{"compound": "Li3AgLu4Te8", "space_group": "P-3m1", "method": "PBEsol", "formation energy referenced to the P-3m1 phases of LiLuTe2 and AgLuTe2 [meV per atom]": 1.813}